Computed values

vdW-DF-C09 predicts that SrMg2H6 (space group P4/mmm) (remark: without LO-TO splitting) has a top optical phonon of 1699 cm⁻¹.
GGA-PBEsol predicts that Pd2AgZn (space group P4/mmm) (remark: without LO-TO splitting) has a top optical phonon of 222 cm⁻¹.
GGA-PBEsol gives SrAg$_{2}$PbCl$_{6}$ (space group R$\bar{3}$) (remark: without LO-TO splitting) a top optical phonon of 227 cm⁻¹.
HSEsol gives TiCrSi3C5 (space group P3m1) (remark: without LO-TO splitting) a top optical phonon of 857 cm⁻¹.